Computed values

According to r²SCAN with HSE06 band edges, Al2O3 with a largely disordered Mo3Y overlayer, with 4.5 interfacial O atoms per nm² (remark: a learned potential made the glass; doubtful) has a Schottky barrier height for holes of 4.742 eV.
At the r2SCAN level, interstitial Cl at the C54-TiSi2(010)/Si(001) interface (1.35 x 10^14 cm^-2) (remark: another sort of site lies lower; the contact is strongly strained; a lone dopant may differ; an idealized interface; this method failed its lab check) shows a segregation energy relative to bulk silicon of -2.05 eV, an impurity segregation energy at the interface with respect to bulk TiSi2 (C54) of -3.06 eV and a dopant transfer energy from bulk Si to bulk C54-TiSi2 of 1.01 eV.
According to r²SCAN+rVV10 with HSE06 band edges, P63/mmc AuSn(0001) on C2/c Bi2Ti4O11(100) (remark: this method failed a lab check: a barrier's change between two metals on one substrate) has a Schottky barrier height for electrons of 0.72 eV and a Schottky barrier height for holes of 2.84 eV.
According to r2SCAN, the HfNi2Ga/InAlAs2(001) interface has an interfacial energy σ of 0.71 J m-2.
At the r²SCAN+rVV10 level, CaHI(001) on SrHfO3(010) shows a W_sep of 0.40 J m-2, a shortest interfacial contact distance of 3.27 Å and an interface dipole of -0.69 eV.
At the r²SCAN+rVV10 with HSE06 band edges level, K(110)/SrO(110) (rock salt type) shows a Schottky barrier height for electrons of 0.85 eV.
According to r²SCAN+rVV10, Pnma SrGd2O4(001) on P42/nmc ZrO2(100) has a W_sep of 2.09 J m-2, a shortest interfacial contact distance of 2.09 Å and an interface dipole of 0.00 eV.
According to r²SCAN+rVV10 with HSE06 band edges, Ru(0001)/SrMoO4(112) (scheelite type) has a Schottky barrier height for electrons of 1.00 eV.